Crystal; Space group; Method; Result
RbLiBrCl; Cmcm; r²SCAN+rVV10; "principal component of the electric field gradient at the rubidium site -0.29 ×10²¹ V/m²; (Vxx − Vyy)/Vzz at the Rb site 0.09; Rb NQCC (absolute value) 0.948 MHz; position of the highest-frequency peak in the rubidium NQR spectrum 0.475 MHz; principal component of the electric field gradient at the lithium site -0.007 ×10²¹ V/m²; (Vxx − Vyy)/Vzz at the Li site 0.32"
rubidium manganese sulfide Rb2MnS2; #72; r²SCAN+rVV10; "principal component of the electric field gradient at the rubidium site -2.98 ×10²¹ V/m²; (Vxx − Vyy)/Vzz at the Rb site 0.18; Rb NQCC (absolute value) 9.61 MHz; position of the highest-frequency peak in the rubidium NQR spectrum 4.83 MHz; principal component of the electric field gradient at the manganese site -1.97 ×10²¹ V/m²; (Vxx − Vyy)/Vzz at the Mn site 0.04"
sodium strontium neptunium telluride Na2SrNpTe4; #10; r²SCAN+rVV10; "principal component of the electric field gradient at the strontium site 1.56 ×10²¹ V/m²; (Vxx − Vyy)/Vzz at the Sr site 0.74; Sr NQCC (absolute value) 11.5 MHz; position of the highest-frequency peak in the strontium NQR spectrum 1.83 MHz"
Ta-V-Ru compound TaVRu; #107; DFT (r2SCAN); "principal component of the electric field gradient at the tantalum site 5.78 ×10²¹ V/m²; (Vxx − Vyy)/Vzz at the Ta site 0.00; Ta NQCC (absolute value) 443 MHz; position of the highest-frequency peak in the tantalum NQR spectrum 94.9 MHz; principal component of the electric field gradient at the vanadium site 0.44 ×10²¹ V/m²; (Vxx − Vyy)/Vzz at the V site 0.00"
C13H11N3OS; #2; r²SCAN+rVV10; "principal component of the electric field gradient at the oxygen site 13.9 ×10²¹ V/m²; (Vxx − Vyy)/Vzz at the O site 0.08; O NQCC (absolute value) 8.59 MHz; position of the highest-frequency peak in the oxygen NQR spectrum 2.57 MHz; principal component of the electric field gradient at the sulfur site 22.0 ×10²¹ V/m²; (Vxx − Vyy)/Vzz at the S site 0.43"
zirconium cobalt zinc boride Zr2Co5ZnB2; #127; DFT (r2SCAN); "principal component of the electric field gradient at the zirconium site -6.45 ×10²¹ V/m²; (Vxx − Vyy)/Vzz at the Zr site 0.48; Zr NQCC (absolute value) 27.4 MHz; position of the highest-frequency peak in the zirconium NQR spectrum 7.90 MHz; principal component of the electric field gradient at the zinc site 1.90 ×10²¹ V/m²; (Vxx − Vyy)/Vzz at the Zn site 0.00"
rubidium titanium oxide Rb4TiO4; #2; DFT (r2SCAN); "principal component of the electric field gradient at the titanium site 1.90 ×10²¹ V/m²; (Vxx − Vyy)/Vzz at the Ti site 0.91; Ti NQCC (absolute value) 11.4 MHz; position of the highest-frequency peak in the titanium NQR spectrum 2.22 MHz"
Hf-Ag compound HfAg; #129; DFT (r2SCAN); "principal component of the electric field gradient at the hafnium site 14.5 ×10²¹ V/m²; (Vxx − Vyy)/Vzz at the Hf site 0.00; Hf NQCC (absolute value) 1178 MHz; position of the highest-frequency peak in the hafnium NQR spectrum 253 MHz; principal component of the electric field gradient at the silver site -4.46 ×10²¹ V/m²; (Vxx − Vyy)/Vzz at the Ag site 0.00"
cerium yttrium bismuth oxide CeYBiO2; #107; DFT (r2SCAN); "principal component of the electric field gradient at the yttrium site 5.76 ×10²¹ V/m²; (Vxx − Vyy)/Vzz at the Y site 0.00; principal component of the electric field gradient at the bismuth site -59.4 ×10²¹ V/m²; (Vxx − Vyy)/Vzz at the Bi site 0.00; Bi NQCC (absolute value) 606 MHz; position of the highest-frequency peak in the bismuth NQR spectrum 101 MHz"
TlZnScCl6; P-31c; r²SCAN+rVV10; "principal component of the electric field gradient at the thallium site -5.32 ×10²¹ V/m²; (Vxx − Vyy)/Vzz at the Tl site 0.00; principal component of the electric field gradient at the zinc site -0.26 ×10²¹ V/m²; (Vxx − Vyy)/Vzz at the Zn site 0.00; Zn NQCC (absolute value) 0.780 MHz; position of the highest-frequency peak in the zinc NQR spectrum 0.234 MHz"
Ni-Cu-Al compound Ni3Cu2Al2; #12; DFT (r2SCAN); "principal component of the electric field gradient at the copper site -2.62 ×10²¹ V/m²; (Vxx − Vyy)/Vzz at the Cu site 0.42; Cu NQCC (absolute value) 13.9 MHz; position of the highest-frequency peak in the copper NQR spectrum 7.17 MHz; principal component of the electric field gradient at the aluminum site 0.91 ×10²¹ V/m²; (Vxx − Vyy)/Vzz at the Al site 0.07"
Ba-La-Pd-In compound BaLaPd4In2; #187; DFT (r2SCAN); "principal component of the electric field gradient at the barium site -13.5 ×10²¹ V/m²; (Vxx − Vyy)/Vzz at the Ba site 0.00; Ba NQCC (absolute value) 76.8 MHz; position of the highest-frequency peak in the barium NQR spectrum 38.4 MHz; principal component of the electric field gradient at the lanthanum site -5.78 ×10²¹ V/m²; (Vxx − Vyy)/Vzz at the La site 0.00"
sodium lead gallium bromide NaPb2GaBr6; #146; r²SCAN+rVV10; "principal component of the electric field gradient at the sodium site 0.089 ×10²¹ V/m²; (Vxx − Vyy)/Vzz at the Na site 0.00; Na NQCC (absolute value) 0.224 MHz; position of the highest-frequency peak in the sodium NQR spectrum 0.112 MHz; principal component of the electric field gradient at the gallium site 0.57 ×10²¹ V/m²; (Vxx − Vyy)/Vzz at the Ga site 0.00"
Sc-Rh-Sn compound Sc8RhSn2; #71; DFT (r2SCAN); "principal component of the electric field gradient at the rhodium site -12.2 ×10²¹ V/m²; (Vxx − Vyy)/Vzz at the Rh site 0.57; principal component of the electric field gradient at the tin site -3.70 ×10²¹ V/m²; (Vxx − Vyy)/Vzz at the Sn site 0.57"
barium vanadium oxide BaV3O8; #2; r²SCAN+U; "principal component of the electric field gradient at the barium site 5.86 ×10²¹ V/m²; (Vxx − Vyy)/Vzz at the Ba site 0.24; Ba NQCC (absolute value) 33.5 MHz; position of the highest-frequency peak in the barium NQR spectrum 16.9 MHz"
Ni2Rh3Pt4; C2/m; DFT (r2SCAN); "principal component of the electric field gradient at the nickel site -0.85 ×10²¹ V/m²; (Vxx − Vyy)/Vzz at the Ni site 0.87; Ni NQCC (absolute value) 3.35 MHz; position of the highest-frequency peak in the nickel NQR spectrum 1.87 MHz"